Simulation summary

Formula; Symmetry; Method; Remark; Result
Ba5In; P4/mmm; r2SCAN; -; volume 57 Å³/atom
Ta5Mn4Ir; P4/mmm; r2SCAN; doubtful: two programs disagree under PBEsol; c-axis lattice parameter 15.72 Å